When H interstitial in amorphous Sn-Zn-O (Sn:Zn = 1:2) is calculated with HSE06 (relaxed in HSE06) (remark: a learned potential made the glass; the activation energy is too high, to judge by measurements on In-Ga-Zn oxides), the standard deviation over samples of the long-range migration barrier from the deepest site, charge +1 is 0.10 eV.